{"compound": "amorphous InGaZnO4 generated with a cooling rate of 270 K/ps", "system": "O atom (neighbours Zn at 1.89 Å (which has 4 O), Zn at 1.95 Å (5 O), In at 2.02 Å (5 O); 3.09 Å from the defect) at an O vacancy (charge +2; the missing O was bonded to 1 In, 1 Ga and 2 Zn; nearest metals In at 2.4 Å, Zn at 2.4 Å, Ga at 2.6 Å, Zn at 3.0 Å and Zn at 3.2 Å)", "method": "LAK ΔSCF on r²SCAN geometries", "remark": "not checked against measurements; a learned potential made the glass; without the cell's charged background, about 0.2 eV higher per unit of positive charge", "core-level O 1s binding-energy shift (relative to its element's mean in the defect-free film) [eV]": -0.99}
{"compound": "Ag_5 on fully CH3-terminated Si(111) (one CH3 on each top Si atom)", "system": "lowest-energy 2D structure, lying flat", "method": "r²SCAN+rVV10", "remark": "the program warned about an electronic state", "shortest Ag-Ag distance within the cluster [Å]": 2.65, "shortest distance to a surface H atom [Å]": 2.68, "net Bader charge on the cluster [e]": 0.05, "net Hirshfeld spin moment on the cluster [μB]": 0.8, "adhesion energy against the free cluster frozen in this shape (positive if bound) [eV]": 0.81}
{"compound": "amorphous SiO2 with 4.1 OH per nm²", "system": "reaction O-SiH3* + H2O → O-SiH2(OH)* + H2 (co-reactant's ligand exchange; following O-H* + SiH3(NiPr2) → O-SiH3* + HNiPr2; the grafted Si is bonded to one O of the surface), 1.45 nm² cell", "method": "transition-state theory on ωB97M-V//r²SCAN+rVV10", "remark": "r2SCAN+rVV10 missed its lab check on barriers; one patch of a glass that a learned potential made", "log10 of the rate constant of crossing the barrier in s⁻¹ (from the adsorbed state, 300 °C)": -1.2, "log10 of the rate constant of crossing the barrier in s⁻¹ (from the adsorbed state, 400 °C)": 0.4}
{"compound": "pristine Al(111)", "system": "C atom (in C2H5; bonded to 2 H and C, and to Al of the surface) of reacted ZnEt2 (split into C2H5Zn (on Al) and C2H5 (on Al)), adsorbed at a surface density of 0.91 × 10¹⁴ per cm²", "method": "PBEsol ΔSCF on r²SCAN+rVV10 geometries", "remark": "its lab check passed, but had no case like this; other products may be lower", "core-level C 1s binding energy (from the Fermi level, calibrated to one measured line) [eV]": 283.28}
{"compound": "gas-phase dissociation AlCpCl2⁺ → AlCpCl⁺ + Cl", "method": "ωB97M-V//ωB97X-D3(BJ)", "remark": "not checked against measurements", "dissociation energy at 0 K [eV]": 1.78}
{"compound": "reactant-complex minimum on the gas-phase potential energy surface for HfCl4 + Si(OH)2(OSiH3)2 → Hf(OSi(OH)(OSiH3)2)Cl3 + HCl", "system": "singlet; second reactant: a molecular model of a geminal silanol; surface modeled: silica", "method": "PW6B95-D3(BJ)//ωB97X-D3(BJ)", "remark": "not checked against measurements", "enthalpy at 298 K relative to the separated reactants [kJ/mol]": -89.4}
{"compound": "perovskite-phase SrTiO3 with Sn occupying 5 of the Ti sites in 8 formula units", "system": "one special quasirandom structure, stress-free, space group P1, pseudo-cubic axes ordered a ≤ b ≤ c", "method": "DFT-PBEsol", "remark": "not checked against measurements; omits the quantum motion that keeps real SrTiO3 non-polar; includes local shifts around the defects", "mean polar displacement of Ti along a [Å]": 0.068, "mean polar displacement of Ti along b [Å]": 0.065, "mean polar displacement of Ti along c [Å]": 0.000}
{"compound": "the gas-phase dissociation SiH(OH)2⁺ → SiH(OH) + OH⁺", "method": "ωB97M-V//ωB97X-D3(BJ)", "remark": "not checked against measurements", "dissociation energy at 0 K [eV]": 10.06}
{"compound": "H-covered Ge(001)-2×1", "system": "reaction H* + H* → H2(g) (recombinative desorption) at the two atoms of one dimer (Ge-H and Ge-H), periodic surface cell, 2.56 nm²", "method": "r²SCAN+rVV10", "remark": "not checked against measurements", "reaction energy (to the separated products) [eV]": 1.41, "reaction energy (to the adsorbed products, before desorption) [eV]": 1.36, "desorption energy of the gaseous product [eV]": 0.05}
{"compound": "Er-doped m-Hf0.5Zr0.5O2 (P21/c), 6.25 cat% Er, with 1.56% compensating O vacancies", "system": "lattice-matched to the polar phase's (001) plane under -2% biaxial strain, own minimum-energy orientation, cation disorder from a single Hf15Zr15Er2O63 SQS", "method": "DFT-PBEsol", "remark": "not checked against measurements", "shortest edge of the pseudocubic cell [Å]": 4.948, "middle edge of the pseudocubic cell [Å]": 5.147, "longest edge of the pseudocubic cell [Å]": 5.386}
{"compound": "Y substituting for Al at the 180° domain wall on (21-30) in wurtzite AlN", "system": "IDB*, 1 kink/2½ cells, kinks shift with the DW step, ε_biaxial = +2% ⊥ polar axis, q = 0, 1 defect/82 Å² of DW", "method": "LDA on r²SCAN+rVV10 geometries", "remark": "not checked against measurements", "binding energy to the wall (positive if they attract) [eV]": 0.164, "size of its energy difference between the two domains [eV]": 0.001}
{"compound": "a 5-atom Al cluster on Mo(110)", "system": "unreacted with the surface", "method": "DFT-PBEsol", "remark": "the same calculation in r2SCAN+rVV10 missed its lab check", "energy of the heaped or upright form less the flat-lying form [eV]": 0.95}
{"compound": "C vacancy near the interface of SiO2 on 4H-SiC(11-20)", "system": "site coordinated to 4 Si in the 4H-SiC layer, at a distance of 3.8 Å from interface 2", "method": "DFT-HSE06", "remark": "one site in one model", "net spin moment (charge state +2) [μB]": 0.00, "shortest distance across the vacancy, Si-Si (charge state +2) [Å]": 3.25}
{"compound": "TiCl4 on the bare GaN(10-10) surface", "system": "associative (non-dissociative) adsorption at 1.01 nm⁻²", "method": "r²SCAN+rVV10", "remark": "partly dissociated, with a bond stretched by over 18%", "deformation energy of the surface [eV]": 2.62, "deformation energy of the adsorbate [eV]": 5.71, "interaction energy of the deformed adsorbate and surface [eV]": -11.84, "nonlocal dispersion term of the adsorption energy [eV]": -0.65, "zero-point energy change on adsorption [eV]": 0.03, "highest harmonic wavenumber of the adsorbate [cm-1]": 348}
{"compound": "monoclinic Al1 Au1", "space_group": "P2_1/m", "system": "V_Au–V_Al complex, angle between the a and c axes of 92°", "method": "r²SCAN + transition-state theory with r²SCAN vibrations", "remark": "this method missed its lab check on diffusion in compounds; a lower path may exist", "log10 of the defect's own diffusion coefficient in cm²/s at 300 °C (across (001))": -8.5}
{"compound": "the gas-phase dissociation ZrCl3(NSi2H6) → ZrCl3 + NSi2H6", "method": "ωB97M-V//ωB97X-D3(BJ)", "remark": "not checked against measurements", "bond dissociation energy at 0 K [eV]": 4.59}